Within r2SCAN meta-GGA, Ca4InGeN2 in Amm2, no. 38 is found to have an ε″ (interband, 0.5 eV) of 34, an ε″ (interband, 0.75 eV) of 15, an ε″ (interband, 1 eV) of 9.8, an ε″ (interband, 1.25 eV) of 7.9, an ε″ (interband, 1.5 eV) of 7.1 and an ε″ (interband, 2 eV) of 6.6. Sc2Pt2GaAl3 in Cm, no. 8 was studied in r2SCAN meta-GGA, where its ε″ (interband, 3 eV) equals 12 and its ε″ (interband, 5 eV) equals 9.6.